First-principles data

According to vdW-DF2, TiBr4 adsorbed on Ru(0001), with a quarter layer of O in hcp hollows (2×2) (coverage 0.99 per nm², intact) (remark: partly dissociated, with a bond stretched by over 18%; at best metastable, as a reacted form is lower in r2SCAN+rVV10; a bond of the surface opens) has a d_min(Ti_ads-O_surf) of 1.80 Å.